DFT-HSE06 gives CdBe2Te3 [Cmc2_1] a theoretical band gap of 2.69 eV.

DFT-r2SCAN gives BaEuF4 [P21/m] (remark: the magnetic order is undecided) a largest atomic moment of 6.75 μB, a magnetisation of 0.84 T and a lead of parallel spins over the best other order of 0.0 meV per magnetic atom.

DFT-r2SCAN gives BaLa2CoS5 [I4/mcm] a free path beyond which half of the heat is carried at 300 K by the Boltzmann equation in r2SCAN of 18.7 nm and a share of the heat-carrying phonons' scattering that is by four-phonon collisions at 300 K by the Boltzmann equation in r2SCAN of 8.0 %.

DFT-HSE06 gives Ba3Al2Sb4 [Pnnm] a theoretical band gap of 0.72 eV.

r²SCAN+rVV10 gives ordered GeSe0.5S0.5 [P2_1/m] a shear modulus of 19 GPa and a Young's modulus of 46 GPa.

DFT-r2SCAN gives Lu2Sc2C3(301) [I2_13] (remark: may be polar) a surface energy of 1.79 J/m2.

DFT-r2SCAN gives the (10-10) surface of RbTaO3 [R3m] a surface energy of 0.76 J/m2.

Boltzmann equation in the hybrid HSE06 gives Ni2Ge3O8 [C2/m] (temperature: 300) (remark: without scattering by spins) a mean lattice thermal conductivity at 300 K by the Boltzmann equation in HSE06 of 17.19 W/(m K), a lattice thermal conductivity in its worst direction at 300 K by the Boltzmann equation in HSE06 of 12.69 W/(m K) and a ratio of the best direction's lattice thermal conductivity to the worst's at 300 K by the Boltzmann equation in HSE06 of 1.70.

r²SCAN+rVV10 predicts that Ag3SbSe2S2 [Pmn21] has a density of 5.64 g/cm³, an energy above competing phases of 46 meV/atom and a cohesive energy of 3.11 eV/atom.

DFT-r2SCAN predicts that CaCu2Si2(103) [I4/mmm] has a surface energy of 1.20 J/m2.

r²SCAN+rVV10 gives Sr3Bi2O [Cmcm] a density of 6.31 g/cm³, an energy above competing phases of 40 meV/atom, a cohesive energy of 3.95 eV/atom and a states at Fermi level of 0.15 per eV per atom.

DFT-r2SCAN predicts that W23Si44Bi8As2 [C2/m] has an energy of formation of -0.23 eV/atom.

Ziman's formula (on r²SCAN's electron-phonon coupling, with PBEsol's spin-orbit correction) predicts that Y3ThN4 [Pm-3m] (spin-orbit: if heavy) has a rise of the phonon-limited resistivity with temperature at 300 K in r2SCAN, with any correction for spin-orbit coupling of 0.464 % per K.

r²SCAN+U with independent particles and r²SCAN+U's gap gives Cr3Rh2O12 [R-3] a spread of the onset of absorption between polarisations of 0.02 eV, an electronic permittivity by independent particles of 9.35, an absorption coefficient at 589 nm of 33.77 per μm and a limiting solar efficiency of a film 30 nm thick of 21.3 %.

DFT-HSE06 predicts that CuGaGeSiAs2P2 [P1] has a theoretical band gap of 1.36 eV.

DFT-PBEsol predicts that hexagonal VSi2(11-20) has a surface energy of 2.43 J/m2.